Calculations on a surface Hf atom (bonded to 6 O, and to C of the adsorbate; 0.8 Å below the adsorbate-free surface's top heavy atom) beside intact adsorbed AlMe3 on HfO₂(1̄11) (monoclinic, clean surface) (adsorbed at a surface density of 0.76 × 10¹⁴ per cm²) with PBEsol ΔSCF on r2SCAN+rVV10 geometries (remark: its lab check passed, but had no case like this; its calibration, in a metal, may not carry over; less sure for a transition metal in a compound) yield a Hf 4f7/2 core ionization energy (relative to the vacuum level of the surface with no adsorbate, calibrated using one experimental peak) of 21.25 eV.